monoclinic Sr2NbN3 in C2/c, monoclinic, Si_N (site 3 of 4), 1 out of 12; SevenNet-0 (machine-learned potential); substitution energy 2.84 eV